Simulation summary

MgRuRhSi [No. 216] by r2SCAN -> shear modulus 108 GPa, elastic modulus 277 GPa, Poisson's ratio 0.28, calculated density 8.12 g/cm^3, modulus of hydrostatic compression 209 GPa, universal anisotropy factor AU 0.14
Ca₂Ni₇InP₃ [No. 119] by r2SCAN -> shear modulus 55.8 GPa, elastic modulus 147 GPa, Poisson's ratio 0.32, calculated density 6.28 g/cm^3, modulus of hydrostatic compression 137 GPa, universal anisotropy factor AU 0.59
Fe₂HfF₈ [No. 121] by r2SCAN+U -> shear modulus 29.2 GPa, elastic modulus 81.1 GPa, Poisson's ratio 0.39, calculated density 5.65 g/cm^3, modulus of hydrostatic compression 121 GPa, universal anisotropy factor AU 2.5
ScZnGe₂ [No. 139] by r2SCAN -> shear modulus 47.1 GPa, elastic modulus 120 GPa, Poisson's ratio 0.27, calculated density 6.16 g/cm^3, modulus of hydrostatic compression 85.9 GPa, universal anisotropy factor AU 0.37
ZnNi₃O₇ [No. 148] by r2SCAN+U -> shear modulus 49.7 GPa, elastic modulus 131 GPa, Poisson's ratio 0.32, calculated density 5.32 g/cm^3, modulus of hydrostatic compression 105 GPa, universal anisotropy factor AU 6.7
Pd₃Au₅ [No. 65] by r2SCAN -> shear modulus 33.1 GPa, elastic modulus 93.0 GPa, Poisson's ratio 0.41, calculated density 16.4 g/cm^3, modulus of hydrostatic compression 165 GPa, universal anisotropy factor AU 1.9
La₂Ir₃PdGe₄ [No. 115] by r2SCAN -> shear modulus 35.0 GPa, elastic modulus 97.3 GPa, Poisson's ratio 0.39, calculated density 11 g/cm^3, modulus of hydrostatic compression 148 GPa, universal anisotropy factor AU 3.4
BaCu₆P₄ [No. 139] by r2SCAN -> shear modulus 39.9 GPa, elastic modulus 105 GPa, Poisson's ratio 0.31, calculated density 6.00 g/cm^3, modulus of hydrostatic compression 91.9 GPa, universal anisotropy factor AU 0.29
NbV₁₄W [No. 65] by r2SCAN -> shear modulus 48.9 GPa, elastic modulus 133 GPa, Poisson's ratio 0.36, calculated density 7.37 g/cm^3, modulus of hydrostatic compression 158 GPa, universal anisotropy factor AU 0.72
LiAlCl₄ [No. 14] by r2SCAN -> shear modulus 6.5 GPa, elastic modulus 15.9 GPa, Poisson's ratio 0.23, calculated density 1.97 g/cm^3, modulus of hydrostatic compression 8.9 GPa, universal anisotropy factor AU 0.73
RuAl3 [P42/mnm] by r2SCAN -> shear modulus 73.2 GPa, elastic modulus 183 GPa, Poisson's ratio 0.25, calculated density 4.38 g/cm^3, modulus of hydrostatic compression 120 GPa, universal anisotropy factor AU 0.96
La2PdCuAs2O2 [P-4m2] by r2SCAN -> shear modulus 38.4 GPa, elastic modulus 101 GPa, Poisson's ratio 0.31, calculated density 7.12 g/cm^3, modulus of hydrostatic compression 85.3 GPa, universal anisotropy factor AU 0.52